{"compound": "Al4In8P6SbAs5", "space_group": "Cm", "method": "HSE06", "remark": "doubtful: it includes the strain energy of another functional's geometry", "In4Al2P3As3–In4Al2P3Sb3 mixing energy (P3m1 endmembers as reference) [meV/atom]": 5.619}